Simulation summary

corundum (alumina), tungsten interstitial defect (W_{i}), net spin moment: 0 μB for charge 0, 1 μB for charge -1; HISS (remark: one charge is never the lowest (negative U)); offset ΔQ of the potential energy curve minima for charge states 0 and -1: 7.86 amu^½ Å; largest shift in atomic position between the relaxed 0 and -1 charge states: 1.31 Å
zinc-blende GaP (F-43m), Cd on Ga's site next to S on P's site, in its lowest form at each charge; DD-r²SCAN (remark: not checked against measurements); relaxation volume ΔV_rel of the 0 charge state: 9.3 Å³; strain derivative of the formation energy in charge state 0 under tensile biaxial strain in the (001) plane: -60 meV/%; rate of change of the formation energy with uniaxial-stress tensile strain along [110], q = 0, lowest value over orientations: -33 meV/%; strain sensitivity of the defect formation energy under [110] uniaxial tensile stress, signed maximum over orientations (q = 0): -26 meV/%
amorphous indium zinc oxide with an atomic In:Zn ratio of 1:3, Zn atom (bonded to 4 O; 3.74 Å from the defect) at an O vacancy with one H 3.0 Å away (charge -1; as H on metal; the missing O was bonded to 1 In and 3 Zn; the metals nearest to the vacant site are Zn at 1.4 Å, Zn at 1.5 Å, In at 2.1 Å, Zn at 2.5 Å and Zn at 3.2 Å); r²SCAN (remark: not checked against measurements; a learned potential made the glass; it may ionize in a larger cell; metals trap two of the electrons, and in HSE06 such forms are almost never as stable as charge +1; without the cell's charged background, about 0.2 eV higher per unit of positive charge; with the core hole its sign may differ); initial-state Zn 1s core-level binding energy shift relative to the Zn average in the defect-free film: -0.13 eV; initial-state Zn 1s core-level binding energy shift relative to the same atom in the defect-free structure: 0.03 eV
aqueous Si-Ge scission with OH⁻ as the etching species (Si(GeH3)(SiH3)(OH)-GeH3 cluster for SiGe), explicit solvation by 3 further H2O, 1 mol dm⁻³ etchant, direct mechanism involving no adduct, as an alternative to the lowest route found; ωB97M-V/SMD//B3LYP-D4 (remark: this method missed its lab check; ωB97M-V's barriers for Ge and SiGe are far above those from measured etch rates); Gibbs free energy barrier at 25 °C (largest rise from the reactants or any preceding minimum): 57.9 kJ mol⁻¹
zero-bias junction of FE Hf0.5Zr0.5O2(001) (Pca2_1) with Ti-terminated TiN(111) on both sides, 8 cation planes thick, ordered alloy, rock-salt TiN strained to fit the film, abrupt single-domain model, polarization counted from cubic fluorite, with Nb in place of all the outermost cations and 1/2 O added for each outermost cation at its top interface, polarized toward the top interface, planes counted from the interface that the polarization points away from; r²SCAN+rVV10 (remark: not checked against measurements); average atoms-in-molecules (AIM) charge per cation in cation layer 1: 2.21 e; average atoms-in-molecules (AIM) charge per cation in cation layer 2: 2.67 e; average atoms-in-molecules (AIM) charge per cation in cation layer 3: 2.67 e; average atoms-in-molecules (AIM) charge per cation in cation layer 4: 2.67 e; average atoms-in-molecules (AIM) charge per cation in cation layer 5: 2.67 e; average atoms-in-molecules (AIM) charge per cation in cation layer 6: 2.67 e
In-Ga-Zn oxide (amorphous, 3:2:1 metal atomic ratio), Ga atom (bonded to 4 O at 1.87 to 1.93 Å), defect-free, melt-quenched sample 4; HSE06 on r²SCAN geometries (remark: such values missed their lab check; a learned potential made the glass); C_Q(⁷¹Ga): 12.5 MHz
N loss from HCN* to give CH* and N* on the Si-terminated (112) facet of tetragonal-phase WSi2 already covered by 12.1 N adatoms per nm², cell cross-section 1.24 nm^2; optB88-vdW//rev-vdW-DF2 (remark: not checked against measurements; the surface itself rearranges; the layer rearranges into a lower form than its reference; the layer rearranges into a higher form than its reference, and a lower one may exist; the layer has a lower arrangement that the search missed; may include a further rebuilding of the surface); ΔE of reaction with adsorbates at infinite separation: -0.61 eV
amorphous gallium zinc oxide with an atomic Ga:Zn ratio of 1:1, O atom (bonded to 1 Ga and 3 Zn; 3.50 Å from the defect) at an O vacancy holding one H (charge +1; as H on metal; the missing O was bonded to 1 Ga and 2 Zn; nearest metals Zn at 2.0 Å, Ga at 2.1 Å, Zn at 2.3 Å, Ga at 2.9 Å and Ga at 3.2 Å); LAK on r²SCAN geometries (remark: such values missed their lab check; a learned potential made the glass); ¹⁷O quadrupolar coupling constant C_Q: -2.01 MHz